First-principles data

r2SCAN+rVV10 predicts that AcSeF [P4/nmm] has a formation energy per atom of -3.44 eV/atom.